With r2SCAN meta-GGA, we obtain for a neutral vacancy on the Se sublattice in PtGeSe [Pca2_1] (Se-rich conditions) a formation energy E_f of 3.23 eV.

With r2SCAN+rVV10, we obtain for a neutral vacancy on the Se sublattice in potassium hafnium selenide K4HfSe4 [P4_2/nmc] (Se-rich conditions) a formation energy E_f of 4.66 eV.

Calculations on a neutral vacancy on the Cu sublattice in barium yttrium copper sulfide BaYCuS3 [Cmcm] (Cu-rich conditions) with r2SCAN meta-GGA yield a formation energy E_f of 1.05 eV.

Calculations on a neutral vacancy on the Lu sublattice in lutetium indium oxide LuInO3 [Ibca] (Lu-rich conditions) with r2SCAN meta-GGA yield a formation energy E_f of 13.49 eV.

With r2SCAN meta-GGA, we obtain for a neutral O vacancy in tetragonal BaTiO3 [P4mm] (O-rich) a formation energy E_f of 5.17 eV.

Calculations on a neutral Pt vacancy in CaPtGa [Pnma] (Pt-rich) with r2SCAN meta-GGA yield a formation energy E_f of 2.40 eV.

Calculations on a neutral vacancy on the Pd sublattice in ScPd6Bi intermetallic [Fm-3m] (Pd-rich conditions) with r2SCAN meta-GGA yield a formation energy E_f of 1.27 eV.

With r2SCAN meta-GGA, we obtain for a neutral In vacancy in Y6Co2In [Immm] (In-rich) a formation energy E_f of 1.97 eV.

Calculations on a neutral vacancy on the Ga sublattice in hafnium gallium carbide Hf5Ga2C3 [R-3m] (Ga-rich conditions) with r2SCAN meta-GGA yield a formation energy E_f of 2.89 eV.

Calculations on a neutral Se vacancy in epsilon-InSe [P-6m2] (Se-rich) with r2SCAN+rVV10 yield a formation energy E_f of 2.64 eV.

Calculations on a neutral vacancy on the O sublattice in Ruddlesden–Popper bilayer strontium ruthenate [I4/mmm] (O-rich conditions) with r2SCAN meta-GGA yield a formation energy E_f of 3.53 eV.

Calculations on a neutral vacancy on the Sn sublattice in mercury tin arsenide HgSnAs2 [I-42d] (Sn-rich conditions) with r2SCAN+rVV10 yield a formation energy E_f of 1.62 eV.

Calculations on a neutral In vacancy in IrIn3 [Pnma] (In-rich) with r2SCAN meta-GGA yield a formation energy E_f of 1.12 eV.

Calculations on a neutral vacancy on the La sublattice in lanthanum niobium oxide La3NbO7 [Cmcm] (La-rich conditions) with r2SCAN meta-GGA yield a formation energy E_f of 12.05 eV.

Calculations on a neutral N vacancy in ZrTi3N [Pm-3m] (N-rich) with r2SCAN meta-GGA yield a formation energy E_f of 3.94 eV.

Calculations on a neutral vacancy on the Ti sublattice in titanium vanadium oxide Ti2VO4 [P4_322] (Ti-rich conditions) with r2SCAN+U yield a formation energy E_f of 1.85 eV.

With r2SCAN meta-GGA, we obtain for a neutral vacancy on the O sublattice in nickel vanadium oxide NiVO4 [C2/c] (O-rich conditions) a formation energy E_f of 0.92 eV.

Calculations on a neutral vacancy on the Ba sublattice in barium tin telluride Ba2SnTe3 [P-3m1] (Ba-rich conditions) with r2SCAN+rVV10 yield a formation energy E_f of 5.81 eV.

Calculations on a neutral vacancy on the Zr sublattice in strontium zirconium oxide Sr4Zr3O10 [Pbca] (Zr-rich conditions) with r2SCAN meta-GGA yield a formation energy E_f of 15.67 eV.

With r2SCAN meta-GGA, we obtain for a neutral vacancy on the O sublattice in potassium neodymium palladium oxide KNdPdO3 [C2/m] (O-rich conditions) a formation energy E_f of 2.97 eV.

Calculations on a neutral vacancy on the Gd sublattice in perovskite gadolinium scandate (Gd-rich conditions) with r2SCAN meta-GGA yield a formation energy E_f of 12.68 eV.

Calculations on a neutral vacancy on the Se sublattice in silver cadmium gallium selenide AgCd2GaSe4 [Cm] (Se-rich conditions) with r2SCAN+rVV10 yield a formation energy E_f of 1.54 eV.

With r2SCAN meta-GGA, we obtain for a neutral vacancy on the O sublattice in orthorhombic SrIrO3 (O-rich conditions) a formation energy E_f of 3.43 eV.

Calculations on a neutral vacancy on the Hg sublattice in Hg2CdTe2S [Cc] (Hg-rich conditions) with r2SCAN+rVV10 yield a formation energy E_f of 1.36 eV.

Calculations on a neutral vacancy on the Te sublattice in Ag2HgSiTe2S2 [C2] (Te-rich conditions) with r2SCAN+rVV10 yield a formation energy E_f of 1.48 eV.

Calculations on a neutral vacancy on the Sn sublattice in hafnium tin oxide HfSnO4 [P2/c] (Sn-rich conditions) with r2SCAN meta-GGA yield a formation energy E_f of 11.56 eV.

Calculations on a neutral vacancy on the Se sublattice in NaSbSe2 [R-3m] (Se-rich conditions) with r2SCAN+rVV10 yield a formation energy E_f of 2.10 eV.

Calculations on a neutral vacancy on the O sublattice in barium niobium oxide Ba2NbO4 [I4/mmm] (O-rich conditions) with r2SCAN meta-GGA yield a formation energy E_f of 6.30 eV.

With r2SCAN meta-GGA, we obtain for a neutral O vacancy in Ba2YMoO6 [Fm-3m] (O-rich) a formation energy E_f of 5.62 eV.

Calculations on a neutral vacancy on the N sublattice in yttrium nitride Y3N2 [R-3m] (N-rich conditions) with r2SCAN meta-GGA yield a formation energy E_f of 4.42 eV.

Calculations on a neutral vacancy on the Ag sublattice in Ag2SnTeS2 [Cmc2_1] (Ag-rich conditions) with r2SCAN+rVV10 yield a formation energy E_f of 0.73 eV.

With DFT-LDA, we obtain for a neutral vacancy on the Ca sublattice in sodium calcium palladium silicide NaCaPd2Si [C2] (Ca-rich conditions) a formation energy E_f of 3.02 eV.